Simulation summary

conversion of surface-bound cyclo[C(CHCH2)CHCHCHCHCH] to cyclo[C(CHCH)CHCHCHCHCH] by O adatoms, with OH* as co-product, on Mo(110) was studied in harmonic transition-state theory on rev-vdW-DF2 (remark: this method missed its lab check on barriers), where its log10 of the forward rate constant in s⁻¹ at 200 °C, per site at unit coverages equals -0.3, its log10 of the forward rate constant in s⁻¹ at 300 °C, per site at unit coverages equals 2.0, its log10 of the forward rate constant in s⁻¹ at 400 °C, per site at unit coverages equals 3.7 and its log10 of the site-normalized backward rate constant in s⁻¹ at unit coverages, 300 °C equals 8.9.
Within harmonic transition-state theory on RPBE//rev-vdW-DF2, CH2C(C)CCHCHC(C)CCHO(a) → CCHCHC(C)CCHO(a) + CH2CC(a) on the ruthenium (0001) surface is found to have a log10 of the forward rate constant in s⁻¹ at 200 °C of 7.9, a log10 of the forward rate constant in s⁻¹ at 300 °C of 8.9, a log10 of the forward rate constant in s⁻¹ at 400 °C of 9.7 and a log10 of the site-normalized backward rate constant in s⁻¹ at unit coverages, 300 °C of 4.2.